1. α-aluminum(III) oxide (R-3c, No. 167), fluorine-fluorine pair (FO–FO), charge state -2: DFT-r2SCAN (remark: such values missed their lab check, which had only other elements) initial-state Al 2p binding-energy shift from the perfect crystal (one atom 3.7 Å from the defect's centre) -1.79 eV, initial-state Al 2p binding-energy shift from the perfect crystal (one atom 4.1 Å from the defect's centre) -1.27 eV
2. Ru(EtCp)(dmpd) adsorbed on Ru(0001) precovered with 7.5 O per nm², 1.59 nm² cell, dmpd: 2,4-dimethylpentadienyl: optB88-vdW//rev-vdW-DF2 (remark: the same calculation in rev-vdW-DF2 missed its lab check on clean surfaces) adsorption energy (negative if bound) -1.71 eV, change in adsorption energy from the clean surface (positive if weaker) -0.21 eV
3. interstitial H in amorphous InGaZnO4 of low density (5.24 g/cm³), 168-atom sample no. 7: DD-PBE0 + transition-state theory with r2SCAN prefactors (remark: a learned potential made the glass; the activation energy is too high, to judge by measurements) log10 of the defect's diffusivity in cm²/s (charge +1, at 100 °C) -18.1, log10 of the defect's diffusivity in cm²/s (charge +1, at 200 °C) -14.4, log10 of the defect's diffusivity in cm²/s (charge +1, at 300 °C) -12.1, log10 of the defect's diffusivity in cm²/s (charge +1, at 400 °C) -10.5
4. the reaction cyclo[CCHCH(O)CHCHCH]* + O* → cyclo[CCCH(O)CHCHCH]* + OH* on Mo(110): rev-vdW-DF2 (remark: not checked against measurements) reaction energy (each species adsorbed separately) 1.03 eV
5. silver–lanthanum neutral-atom pair in isolation, collision: head-on, energy: CM frame, electronic state: lowest found: scalar-relativistic Hartree-Fock (remark: not checked against measurements) distance of closest approach (at 3000 eV) 0.528 Å
6. vacuum-separated ZrO2 (011) slab containing 6 cation planes and constructed from the non-centrosymmetric orthorhombic structure (space group Pca2_1), polarized along c, with OH⁻ and H⁺ bound to the positive and negative surfaces respectively, each at a coverage of 1 per 38 Å²: r2SCAN+rVV10 (remark: not checked against measurements) change from the bulk in the spacing between cation layers 1 and 2 (counted from the polarization's positive face) -22.7 %, change from the bulk in the spacing between cation layers 2 and 3 (counted from the polarization's positive face) 11.6 %, change from the bulk in the spacing between cation layers 3 and 4 (counted from the polarization's positive face) -4.1 %, change from the bulk in the spacing between cation layers 4 and 5 (counted from the polarization's positive face) 6.1 %, change from the bulk in the spacing between cation layers 5 and 6 (counted from the polarization's positive face) -10.4 %
7. elemental rhodium (Rh) (Fm-3m, No. 225): DFT-PBEsol cohesive energy 6.68 eV/atom [expt.: cohesive energy = 5.75 eV per atom (tabulated as surface binding energy, taken equal to cohesive energy)]
8. third transition state in the aqueous cleavage of the Si-O bond of Si(NH2)(OH)2-OSiH3 (a cluster model of silicon oxynitride) by water (helped by H3PO4), 3 further explicit waters, etchant at 1 mol/L, associative path; at this point: H transfer: B3LYP-D4/C-PCM Si-O distance (bond to the leaving group) 1.850 Å, magnitude of the imaginary frequency 441 cm-1
9. α-AlF3(01-12) with one extra AlF3 formula unit, ligand transfer F* + AlCl2(CH3) → Cl* + AlFCl(CH3), which hands Cl to the added Al atom (originally bonded to 5 F), lateral cell area of 1.92 nm²: rev-vdW-DF2//r2SCAN+rVV10 (remark: r2SCAN+rVV10 missed its lab check on barriers; a higher saddle may lie on the way; a lower path may exist; the barrier may be largely the molecule's release from another site) activation barrier (from the adsorbed state) 2.65 eV, transition-state energy (relative to the separated reactants) 0.32 eV, reverse barrier (from the adsorbed products) 1.57 eV, overall barrier (largest rise from any state to a later one, desorption included) 2.65 eV
10. bare W(110), Cl atom (bonded to 3 W of the surface; one of 2 alike) of the adsorbed product of the step MoCl4* → MoCl3* + Cl* (earlier: MoCl5 dissociates at its bond to Cl), coverage 0.88 per nm²: PBEsol ΔSCF on r2SCAN+rVV10 geometries (remark: not checked against measurements; the product may have lower forms) core-level Cl 2p3/2 binding-energy shift (relative to Cl bonded to H in gaseous HCl, after adding the adsorbate-free surface's work function) -2.92 eV
11. gas-phase dissociative ionization e⁻ + ZnEt2(thf) → ZnEt2 + THF⁺ + 2 e⁻, thf: tetrahydrofuran: ωB97M-V//ωB97X-D3(BJ) (remark: not checked against measurements) thermochemical threshold energy at 0 K 9.57 eV
12. gaseous MgH(vinyl)⁺, doublet, cation of: hydrido(vinyl)magnesium: ωB97X-D3(BJ) Mg-H distance (center to ligand) 1.657 Å, Mg-C distance (center to ligand) 2.260 Å, C-Mg-H angle 178 degrees
13. amorphous In-Ga-Zn oxide (In:Ga:Zn = 1:3:2), In atom (bonded to 6 O; 2.42 Å from the defect) at interstitial H (charge +1; as a hydroxyl; nearest metals Zn at 2.4 Å, In at 2.4 Å, Zn at 2.5 Å, Zn at 2.7 Å and Zn at 2.7 Å): LAK on r2SCAN geometries (remark: such values missed their lab check, which had only other elements; a learned potential made the glass) quadrupole coupling C_Q of ¹¹⁵In 263 MHz
14. gaseous CuC10H19N2, the monomer of Cu2(C10H19N2)2 (C10H19N2 has SMILES CC(C)(C)N=C1CCC(C)(C)[N-]1), from the crystal with space group P21/c, 2 formula units per primitive cell: rev-vdW-DF2 dipole moment 0.45 D, lowest harmonic wavenumber 43 cm-1
15. gaseous WSCl2⁻, doublet, anion of: dichlorosulfidotungsten: ωB97X-D3(BJ) (remark: a ground state's spin is unsure) W-S distance 2.119 Å, W-Cl distance (center to ligand) 2.302 Å, Cl-W-Cl angle 117 degrees, Cl-W-S angle 121 degrees
16. gaseous WCl2, name: tungsten dichloride: ωB97M-V//ωB97X-D3(BJ) (remark: a ground state's spin is unsure) W 6s share of the extra electron's orbital in the relaxed anion 58 %, W 5d share of the extra electron's orbital in the relaxed anion 39 %, root-mean-square radius of the extra electron's orbital in the relaxed anion 1.9 Å